{"compound": "clean NiSi(010) (Pnma setting, b the shortest axis)", "system": "C atom (bonded to 2 C and O, and to Si of the surface) of intact adsorbed acetylacetone (enol), adsorbed at a surface density of 0.89 × 10¹⁴ per cm²", "method": "r²SCAN ΔSCF on r²SCAN+rVV10 geometries", "remark": "not checked against measurements; the thin slab distorts; the surface is metastable, as it has a lower form", "core-level C 1s binding-energy shift (relative to C bonded to O and 2 C in gaseous Hacac, 1.25, 1.43 and 1.50 Å from its heavy neighbours, after adding the adsorbate-free surface's work function) [eV]": -2.04, "initial-state part of the C 1s shift (relative to C bonded to O and 2 C in gaseous Hacac, 1.25, 1.43 and 1.50 Å from its heavy neighbours, after adding the adsorbate-free surface's work function) [eV]": 0.82, "final-state (screening) part of the C 1s shift (relative to C bonded to O and 2 C in gaseous Hacac, 1.25, 1.43 and 1.50 Å from its heavy neighbours, after adding the adsorbate-free surface's work function) [eV]": -2.86}
{"compound": "Si(100)-2×1 surface saturated with H–Si–Si–OH dimers, all oriented the same way within a row", "system": "C atom (in C5H9N2, which has no bond to the surface; bonded to H, C and N; one of 2 alike) of reacted 1,3-dimethylimidazol-2-ylidene (turned into C5H9N2 (with H from the slab, with no bond to the surface)), adsorbed at a surface density of 0.85 × 10¹⁴ per cm²", "method": "r²SCAN ΔSCF on r²SCAN+rVV10 geometries", "remark": "not checked against measurements; other products may be lower; less sure, as electrons probably drifted into a level that the hole pulls down", "core-level C 1s binding-energy shift (relative to C bonded to H, C and N in gaseous IMe) [eV]": 0.81, "final-state (screening) part of the C 1s shift (relative to C bonded to H, C and N in gaseous IMe) [eV]": -1.14}